DFT results

Crystal & System & Theory & Remark & Result \\
\hline
Sr substituting for Hf at the 180° domain wall on (010) in ferroelectric orthorhombic (Pca2_1) HfO$_{2}$ & locally Pbca boundary, tetragonal motif reversed, polar layers not offset, defect with charge -2 at (0, 0, 0) in the paraelectric parent cell, 106 Å² of boundary per defect, boundary motion via O ions crossing the metal-atom plane & r²SCAN on r²SCAN+rVV10 geometries & not checked against measurements; uncorrected for its images' field, which can attract the wall & barrier for the wall to step through the defect (easier direction) 1.636 eV; barrier for the wall to step through the defect (harder direction) 1.730 eV; highest overall climb for the wall to pass the defect (easier direction) 1.730 eV; highest overall climb for the wall to pass the defect (harder direction) 1.841 eV \\
substitutional Si on the Al site at the 180° domain wall lying in the (10$\bar{1}$0) plane of wurtzite AlN & IDB* in the zigzag orientation, +4% equibiaxial strain transverse to the polarization, +1 charge state, 94 Å² of boundary per defect, propagation restricted to a planar wall & HSE06 on r²SCAN+rVV10 geometries & not checked against measurements; uncorrected for its images' field, which can attract the wall & barrier for the wall to step through the defect (easier direction) 2.487 eV; barrier for the wall to step through the defect (harder direction) 2.637 eV; highest overall climb for the wall to pass the defect (easier direction) 2.573 eV; highest overall climb for the wall to pass the defect (harder direction) 2.637 eV \\
Ca in place of Li at the 180° domain wall on (11-20) in R3c LiNbO3 & the Y wall, charge +1, defect at (0.25, 0.25, 0.25) of the non-polar parent's rhombohedral cell, one defect per 82 Å² of wall & r²SCAN on r²SCAN+rVV10 geometries & not checked against measurements; uncorrected for its images' field, which can attract the wall & barrier for the wall to step through the defect (easier direction) 0.119 eV; barrier for the wall to step through the defect (harder direction) 0.156 eV; highest overall climb for the wall to pass the defect (easier direction) 0.246 eV; highest overall climb for the wall to pass the defect (harder direction) 0.247 eV \\
N substituting for O at the 180° domain wall on (010) in ferroelectric orthorhombic (Pca2_1) HfO$_{2}$ & tetragonal order parameter of opposite sign on the two sides, polar layers in registry, local Pbca stacking, charge q = -1, defect at (0.25, 0.75, 0.25) referred to the nonpolar parent cell, O site (CN 3), 53 Å² of wall per defect, wall moves by O shifting across the cation plane & LDA on r²SCAN+rVV10 geometries & not checked against measurements; uncorrected for its images' field, which can attract the wall & barrier for the wall to step through the defect (easier direction) 0.825 eV; barrier for the wall to step through the defect (harder direction) 0.864 eV; highest overall climb for the wall to pass the defect (easier direction) 0.884 eV; highest overall climb for the wall to pass the defect (harder direction) 0.915 eV \\
Zr substituting for Hf at the 180° domain wall on (110) in ferroelectric orthorhombic (Pca2_1) Hf$_{0.5}$Zr$_{0.5}$O$_{2}$ & with the tetragonal pattern reversed and the polar layers in register, cations ordered in planes that alternate along c, charge 0, defect at (0.5, 0.5, 0) of the non-polar parent's cell, one defect per 74 Å² of wall, wall moving with oxygen crossing the cation plane & r²SCAN on r²SCAN+rVV10 geometries & not checked against measurements; depends on the cell's width & barrier for the wall to step through the defect (easier direction) 0.248 eV; barrier for the wall to step through the defect (harder direction) 0.280 eV; highest overall climb for the wall to pass the defect (easier direction) 0.287 eV; highest overall climb for the wall to pass the defect (harder direction) 0.288 eV; barrier for the same area of wall without the defect 0.262 eV \\
a vacancy of O at the 180° domain wall on (10-10) in wurtzite ZnO & the zigzag inversion boundary IDB*, charge +2, one defect per 101 Å² of wall, wall moving held flat & r²SCAN+rVV10 & not checked against measurements; uncorrected for its images' field, which can attract the wall & barrier for the wall to step through the defect (easier direction) 0.851 eV; barrier for the wall to step through the defect (harder direction) 1.345 eV; highest overall climb for the wall to pass the defect (easier direction) 1.788 eV; highest overall climb for the wall to pass the defect (harder direction) 1.889 eV \\
Y substituting for Hf at the 180° domain wall on (110) in ferroelectric orthorhombic (Pca2_1) Hf$_{0.5}$Zr$_{0.5}$O$_{2}$ & with the tetragonal pattern reversed and the polar layers in register, cations ordered in planes that alternate along c, charge -1, defect at (0.5, 0.5, 0) of the non-polar parent's cell, one defect per 74 Å² of wall, wall moving with oxygen crossing the cation plane & HSE06 on r²SCAN+rVV10 geometries & not checked against measurements; depends on the cell's width; uncorrected for its images' field, which can attract the wall & barrier for the wall to step through the defect (easier direction) 0.253 eV; barrier for the wall to step through the defect (harder direction) 0.403 eV; highest overall climb for the wall to pass the defect (easier direction) 0.392 eV; highest overall climb for the wall to pass the defect (harder direction) 0.411 eV \\
Sn_Nb at the 180° (11$\bar{2}$0) DW in R3c-LiNbO$_{3}$ & wall of Y type, charge -1, defect at (0.5, 0.5, 0.5) in the non-polar parent phase's rhombohedral cell, coverage of one defect per 82 Å² of wall & r²SCAN+rVV10 & not checked against measurements; uncorrected for its images' field, which can attract the wall & barrier for the wall to step through the defect (easier direction) 0.139 eV; barrier for the wall to step through the defect (harder direction) 0.140 eV; highest overall climb for the wall to pass the defect (easier direction) 0.377 eV; highest overall climb for the wall to pass the defect (harder direction) 0.378 eV \\